DFT results

When Ti₂Pt₂S₅O₃ (space group Cm) is calculated with hybrid DFT (HSE06) (remark: doubtful: it includes the strain energy of another functional's geometry), the energy of mixing from TiPtO4 and TiPtS4 in the I41md structure is -5.268 meV/atom.